DFT results

hybrid DFT (HSE06) run on SnSi3Ge4C8 in Fmm2 finished: cell volume per atom = 11.7 Å^3/atom
r2SCAN+rVV10 run on TaW(311) in Fd-3m, 5.8 Å thick finished: D(E) averaged from about 0.2 eV below to about 0.2 eV above E_F = 1.093 states/eV per atom
hybrid DFT (HSE06) run on NaBaHgBi in F-43m, neutral Ba self-interstitial (Ba_{i}), 32-atom supercell finished: computed widest gap in the density of states around E_F = 0.607 eV
MS1 run on KAl2NbO6 in C2/c, neutral O-site vacancy (V_{O}) (site 2 of 3), 40-atom supercell, elemental reference states (remark: doubtful: it includes the strain energy of another functional's geometry) finished: formation energy = 6.45 eV
evGW0@r2SCAN run on WSTe in R3m, two-dimensional crystal, 1L finished: computed VBM–CBM gap = 2.31 eV
HISS run on Bi2O2S(001) in Pnnm, 7.6 Å thick finished: computed VBM–CBM gap = 2.76 eV
hybrid DFT (HSE06) run on Y3AlO6 in R-3, neutral Al antisite on the Y site (Al_{Y}), 40-atom supercell finished: computed widest gap in the density of states around E_F = 5.843 eV, computed E_gap (HOMO-LUMO) = 5.843 eV
hybrid DFT (HSE06) run on La8SbPTe6 in C2/m (remark: doubtful: it includes the strain energy of another functional's geometry) finished: formation energy per atom = -1.80 eV/atom
HISS run on Cd4SnSe5 in I4/mmm, (001) surface, 14.2 Å film finished: computed VBM–CBM gap = 0.00 eV
SevenNet-0 (machine-learned potential) run on SrHfO3 in R-3c, neutral O-site vacancy (V_{O}), 30-atom supercell, elemental reference states finished: formation energy = 7.19 eV
MS0 run on La3BiO in R-3m, H atom occupying an O lattice site (H_{O}), 1/9 substitution finished: D(E) averaged from about 0.4 eV below to about 0.4 eV above E_F = 1.002 states/eV per atom
PET-OMAD-S (machine-learned potential) run on Y2Sc5InN8 in P4/mmm, neutral N-site vacancy (V_{N}) (next to 2 In, 2 Sc and 2 Y), 32-atom supercell, elemental reference states finished: formation energy = 2.15 eV
DFT (r2SCAN) run on Zn3Al2Te6 in R3 finished: hole effective mass m_h* harmonically averaged over directions = 0.635 m0
hybrid DFT (HSE06) run on IrPd2Sn4 in R-3m finished: computed VBM–CBM gap = 0.00 eV
DFT (LDA) run on SrCo2Ga2 in I4/mmm, (100) surface, 4.1 Å film finished: computed VBM–CBM gap = 0.00 eV
DFT-PBEsol run on CaRuPb2O6 in P2_1/c finished: D(E) averaged from about 0.4 eV below to about 0.4 eV above E_F = 0.386 states/eV per atom, spin polarization ratio near the Fermi energy = 10.56 %, maximum local spin moment = 0.867 Bohr magnetons
DFT (r2SCAN) run on Li2NbOsO6 in R-3, Ta atom occupying an Os lattice site (Ta_{Os}), 1/4 substitution (remark: not the ground state) finished: lattice constant a = 5.133 Å, unit-cell parameter c = 13.65 Å, ⟨d_NN⟩ (dopant site, 6-fold coordination) = 1.976 Å, change in average atomic volume = 0.668 %
DFT (r2SCAN) run on CsHgBiF6 in P312, neutral F self-interstitial (F_{i}), 27-atom supercell finished: M_tot per cell = 1 Bohr magnetons, maximum local spin moment = 0.171 Bohr magnetons
DFT (LDA) run on CuNiCo6Al4 in I4/mmm finished: magnetization M = 0.24 μB/atom
AM05 run on Cd5Zn2STe6 in P1, neutral S self-interstitial (S_{i}), 28-atom supercell, elemental reference states (remark: doubtful: it includes the strain energy of another functional's geometry) finished: formation energy = 1.01 eV
optB88-vdW run on AlSCl in P21/m, neutral Cl interstitial, 48-atom cell (remark: doubtful) finished: M_tot per cell = 0.000 Bohr magnetons, maximum local spin moment = 0.000 Bohr magnetons
DFT-PBEsol run on Zr3GeO8 in I-42m, Fe atom occupying a Ge lattice site (Fe_{Ge}), 1/4 substitution finished: M_tot per cell = 4 Bohr magnetons, maximum local spin moment = 2.945 Bohr magnetons
hybrid DFT (HSE06) run on TiNiAl2(001) in Cmcm, 12.5 Å thick (remark: doubtful: it includes the strain energy of another functional's geometry) finished: γ_surf = 2.37 J m⁻²
DFT-PBEsol run on SrVCoP2(100) in I-4m2, 7.6 Å thick finished: magnetization M = 0.12 μB/atom